{"formula": "Ti2B3O8", "sg": "C2", "xc": "r2SCAN+U", "magnetic moment [μB/atom]": 0.00}
{"formula": "trigonal Be₂GaC", "sg": "P-3m1", "xc": "r2SCAN", "volume [Å³/atom]": 9.8}
{"formula": "Ta5Nb3O12", "sg": "R3", "case": "temperature: 300, grain: 50", "xc": "Boltzmann equation in r2SCAN", "mean lattice thermal conductivity at 300 K by the Boltzmann equation in r2SCAN [W/(m K)]": 12.96, "lattice thermal conductivity in its worst direction at 300 K by the Boltzmann equation in r2SCAN [W/(m K)]": 12.25, "ratio of the best direction's lattice thermal conductivity to the worst's at 300 K by the Boltzmann equation in r2SCAN": 1.17, "mean width of the phonons, as a share of their frequency, at 300 K by the Boltzmann equation in r2SCAN [%]": 0.78, "share of the lattice thermal conductivity that is tunnelling between modes at 300 K by the Boltzmann equation in r2SCAN [%]": 1.28, "mean lattice thermal conductivity in r2SCAN at 300 K in grains of 50 nm [W/(m K)]": 4}
{"formula": "LiAsTe2", "sg": "R-3", "case": "gap: HSE06, wavelength: 1550, height: 310", "xc": "r2SCAN with the gap of HSE06, with independent particles", "highest principal refractive index at 1550 nm": 3.20}
{"formula": "cubic Zn₄Se₃S", "sg": "P-43m", "xc": "G0W0 with spin-orbit coupling", "computed band gap [eV]": 2.79}
{"formula": "ZnSb2O4", "sg": "P42/mbc", "case": "temperature: 300", "xc": "r2SCAN", "lattice thermal conductivity along c at 300 K by the Boltzmann equation in r2SCAN [W/(m K)]": 2.76}
{"formula": "half-Heusler LiCdSb", "xc": "r2SCAN+rVV10 with the gap of HSE06, with independent particles", "film's extinction coefficient k at 365 nm": 1.83, "film's refractive index n at 365 nm": 3.93}
{"formula": "Tl2Ca2O5", "sg": "Cmcm", "xc": "r2SCAN", "highest zone-centre line's slope with pressure [cm⁻¹ per GPa]": 6.41, "highest zone-centre line's Grüneisen parameter": 1.47, "highest Raman-active line's slope with pressure [cm⁻¹ per GPa]": 6.41, "least Grüneisen parameter of a zone-centre line above 50 cm⁻¹": 0.55, "bulk modulus under hydrostatic pressure [GPa]": 119, "highest vibration at Γ, without the longitudinal shift [cm⁻¹]": 520}
{"formula": "trigonal Ag₂CuCo₃O₆", "sg": "P-3m1", "case": "temperature: 300", "xc": "r2SCAN+U", "lattice thermal conductivity in its best direction at 300 K by the Boltzmann equation in r2SCAN+U [W/(m K)]": 88.19, "mean lattice thermal conductivity with one isotope of each element at 300 K by the Boltzmann equation in r2SCAN+U [W/(m K)]": 69.97, "share of the heat-carrying phonons' scattering that is by four-phonon collisions at 300 K by the Boltzmann equation in r2SCAN+U [%]": 8.3, "free path beyond which half of the heat is carried at 300 K by the Boltzmann equation in r2SCAN+U [nm]": 82.4, "lattice thermal conductivity along a at 300 K by the Boltzmann equation in r2SCAN+U [W/(m K)]": 88.19, "lattice thermal conductivity along b at 300 K by the Boltzmann equation in r2SCAN+U [W/(m K)]": 88.19}
{"formula": "cubic BaZrO3", "sg": "Pm-3m", "case": "wavelength: 193, thickness: 2000, diameter: 80, bias: 5, gap: HSE06, bands: semilocal", "xc": "AMSET (on r2SCAN's bands)", "mobility of electrons in the photodiode [cm²/(V s)]": 44.8, "mobility of holes in the photodiode [cm²/(V s)]": 6.9}
{"formula": "orthorhombic WMo₂Se₂S₄ (001) surface", "sg": "Cmcm", "xc": "r2SCAN+rVV10", "surface energy [J/m2]": 0.19}
{"formula": "hexagonal MgO", "sg": "P6₃/mmc", "case": "temperature: 300", "xc": "Boltzmann equation in PET-OMAD, on a structure that the potential relaxed and DFT didn't", "mean lattice thermal conductivity at 300 K by the Boltzmann equation in a learned potential [W/(m K)]": 74.33, "lattice thermal conductivity in its best direction at 300 K by the Boltzmann equation in a learned potential [W/(m K)]": 121.17, "lattice thermal conductivity in its worst direction at 300 K by the Boltzmann equation in a learned potential [W/(m K)]": 50.91, "ratio of the best direction's lattice thermal conductivity to the worst's at 300 K by the Boltzmann equation in a learned potential": 2.38, "mean lattice thermal conductivity with one isotope of each element at 300 K by the Boltzmann equation in a learned potential [W/(m K)]": 79.73, "mean width of the phonons, as a share of their frequency, at 300 K by the Boltzmann equation in a learned potential [%]": 0.76, "lab value": "MgO (Fm-3m): thermal conductivity 36 W/(m K) (filler material)"}
{"formula": "tetragonal Nb₄Tc₄H", "sg": "P4/mmm", "xc": "r2SCAN", "bulk modulus [GPa]": 249}
{"formula": "tetragonal La₂PbSe", "sg": "P4/mmm", "xc": "r2SCAN with the coupling to phonons", "Sommerfeld coefficient γ in r2SCAN [mJ/(mol K²)]": 2.19}
{"formula": "ilmenite-type ZnGeO₃", "sg": "R-3", "xc": "r2SCAN", "density [g/cm³]": 6.26, "cohesive energy [eV/atom]": 4.53}
{"formula": "cooperite (PtS)", "xc": "PBEsol, with the gap widened to HSE06's", "electronic permittivity with the gap widened to HSE06's": 11.5, "static permittivity with the gap widened to HSE06's": 12.6}